Simulation summary

formula; system; functional; remark; result
dried amorphous SiO2, with strained, exposed Si and 1.4 free OH per nm²; "C atom (bonded to 2 H and 2 C; one of 2 alike) of intact adsorbed BuNH2, coverage 0.69 per nm²"; r2SCAN+rVV10; "one small patch, and a learned potential made the glass; the surface is metastable, as it has a lower form"; "min. C-H bond distance 1.09 angstrom; longest C–H bond length 1.10 angstrom; length of the shortest carbon–carbon bond 1.52 angstrom; max. C-C bond distance 1.53 angstrom; perpendicular height above the outermost heavy atom of the adsorbate-free substrate 0.6 angstrom"
amorphous InGaZnO4 with 6.9 OH per nm²; "C atom (in a molecule with no bond to the surface; bonded to 3 H and N; one of 2 alike) of intact adsorbed SiMe3(NMe2), coverage 0.86 per nm²"; r2SCAN+rVV10; "one small patch, and a learned potential made the glass; the surface is metastable, as it has a lower form"; "min. C-H bond distance 1.09 angstrom; longest C–H bond length 1.10 angstrom; length of the C–N bond 1.47 angstrom; perpendicular height above the outermost heavy atom of the adsorbate-free substrate 1.3 angstrom"
clean (110)-oriented RuAl surface; "C atom (bonded to 3 H and C; one of 3 alike) of intact adsorbed (2,4-dimethylpentadienyl)(ethylcyclopentadienyl)ruthenium, adsorption density 1.00 nm⁻²"; r2SCAN+rVV10; partly dissociated, with a bond stretched by over 18%; "min. C-H bond distance 1.09 angstrom; longest C–H bond length 1.10 angstrom; bond length d(C-C) 1.51 angstrom; perpendicular height above the outermost heavy atom of the adsorbate-free substrate 3.8 angstrom"
OH- and H-passivated Si(100)-2×1 (one of each per dimer, OH lining one side of the row and H the other); "C atom (bonded to 3 H and Ga; one of 3 alike) of intact adsorbed GaMe3, adsorption density 0.85 nm⁻²"; r2SCAN+rVV10; -; "min. C-H bond distance 1.09 angstrom; longest C–H bond length 1.10 angstrom; length of the C–Ga bond 1.98 angstrom; perpendicular height above the outermost heavy atom of the adsorbate-free substrate 1.1 angstrom"
pristine tungsten (110) substrate; "C atom (in C2H5; bonded to 3 H and C, and to W of the surface) of reacted GaEt3 (split into C4H10Ga (on W) and C2H5 (on W)), adsorption density 0.88 nm⁻²"; r2SCAN+rVV10; other products may be lower; "min. C-H bond distance 1.09 angstrom; longest C–H bond length 1.15 angstrom; bond length d(C-C) 1.52 angstrom; d(C–W_surf) 2.51 angstrom; perpendicular height above the outermost heavy atom of the adsorbate-free substrate 2.6 angstrom"
AlN(10-10) fully covered with Al-NH2 and N-H groups (one NH2 per top Al, one H per top N); "C atom (in CH3Al; bonded to 3 H and Al) of the adsorbed product of the step N-H* + N-AlMe2* → (N)2AlMe* + CH4 (earlier: AlMe3 monomer binds at N-H and loses Me as CH4), adsorption density 1.08 nm⁻²"; r2SCAN+rVV10; the product may have lower forms; "min. C-H bond distance 1.09 angstrom; longest C–H bond length 1.10 angstrom; length of the C–Al bond 1.96 angstrom; perpendicular height above the outermost heavy atom of the adsorbate-free substrate 1.7 angstrom"
Ru(0001), with a full layer of H in fcc hollows; "C atom (in C9H24NO3Si, which has no bond to the surface; bonded to 2 H, O and C; 4.1 Å above the adsorbate-free surface's top heavy atom; one of 2 alike) of reacted (3-aminopropyl)triethoxysilane (turned into C9H24NO3Si (with H from the slab, with no bond to the surface)), coverage 0.63 per nm²"; r2SCAN+rVV10; other products may be lower; "min. C-H bond distance 1.09 angstrom; longest C–H bond length 1.10 angstrom; length of the C–O bond 1.44 angstrom; bond length d(C-C) 1.51 angstrom"
β-Si3N4 (10-10) with surface densities of 4.5 nm⁻² for NH2 and 4.5 nm⁻² for NH; "C atom (in C6H18HfN3; bonded to 3 H and N; one of 6 alike) of the adsorbed product of the step N-H* + Hf(NMe2)4 → N-Hf(NMe2)3* + HNMe2, adsorption density 0.76 nm⁻²"; r2SCAN+rVV10; the product may have lower forms; "min. C-H bond distance 1.09 angstrom; longest C–H bond length 1.11 angstrom; length of the C–N bond 1.44 angstrom; perpendicular height above the outermost heavy atom of the adsorbate-free substrate 1.2 angstrom"
gaseous tetrakis(ethylmethylamido)tin (Sn(NEtMe)4); "C atom (bonded to 3 H and N; one of 4 alike), in the isolated-molecule limit"; r2SCAN+rVV10; -; "min. C-H bond distance 1.09 angstrom; longest C–H bond length 1.10 angstrom; length of the C–N bond 1.45 angstrom"
pristine molybdenum (110) substrate; "C atom (in C4H12NSi; bonded to 3 H and Si; C-Si 1.91 Å) of reacted SiMe3(NMe2) (split into C4H12NSi (on Mo) and CH3 (on Mo)), adsorption density 0.89 nm⁻²"; r2SCAN+rVV10; other products may be lower; "min. C-H bond distance 1.09 angstrom; longest C–H bond length 1.12 angstrom; perpendicular height above the outermost heavy atom of the adsorbate-free substrate 2.8 angstrom"
gaseous triisopropylaluminium (Al(iPr)3); "C atom (bonded to 3 H and C; one of 6 alike), in the isolated-molecule limit"; r2SCAN+rVV10; -; "min. C-H bond distance 1.09 angstrom; longest C–H bond length 1.10 angstrom; bond length d(C-C) 1.53 angstrom"
monoclinic HfO2(-111) hydroxylated to 2.3 bridged and 2.3 terminal OH groups/nm²; "C atom (bonded to 3 H and N; one of 8 alike) of intact adsorbed Hf(NMe2)4, adsorption density 0.76 nm⁻²"; r2SCAN+rVV10; at best metastable, as a reacted form is lower; "min. C-H bond distance 1.08 angstrom; longest C–H bond length 1.10 angstrom; length of the C–N bond 1.47 angstrom; perpendicular height above the outermost heavy atom of the adsorbate-free substrate 2.4 angstrom"